DFT results

NbTa3N4O4 [Cm, No. 8] was studied in HSE06 hybrid DFT (remark: doubtful: it includes the strain energy of another functional's geometry), where its energy of mixing from TaNO and NbNO in the C2/m structure equals 4.766 meV/atom.